Computed values

## HgReO4 [P21/c]
r2SCAN+rVV10 results
bulk modulus K: 26 GPa